## bare (0001) surface of α-Al2O3, C atom (bonded to 3 H and N; one of 4 alike) of intact adsorbed Hf(NEtMe)4, surface coverage 0.73 nm⁻²
HSE06 ΔSCF on r²SCAN+rVV10 geometries results
remark: not checked against measurements
C 1s core-electron binding energy (CEBE) relative to that of C with 3 H and one N as bonded neighbors in the free TEMAH molecule: -0.38 eV

## reaction Ni(iPr-amd)2* → Ni(CH3CH(CH2)NC(CH3)NCH(CH3)CH3)(iPr-amd)* + H* on Al/Ni-terminated NiAl(110) precovered with 8.5 H per nm², 1.64 nm² cell, iPr-amd: N,N'-diisopropylacetamidinate
optB88-vdW//rev-vdW-DF2 results
remark: the same calculation in rev-vdW-DF2 missed its lab check on clean surfaces' barriers; any barrier to entering the layer is left out
apparent activation energy relative to the gas-phase reactant: -0.11 eV